Calculated properties

Within r²SCAN, Mo3Al2N (space group P4_132) is found to have a magnetization M of 0.00 μB per atom.